DFT results

Ca4YIn5 in P4/mmm, (110) surface, ending in Ca4YIn5 over Ca4YIn5 by r2SCAN -> E_vac − EF 3.4 eV
Ta in Im-3m, dilute W dopant by r2SCAN (remark: it replaces Ta) -> dissolution energy from the elemental solute -0.23 eV, heat of solution ΔH_sol at the solubility limit 0.02 eV, ΔV on adding the solute -2.5 Å³ per solute atom, strongest solute–vacancy binding energy among neighboring sites 0.04 eV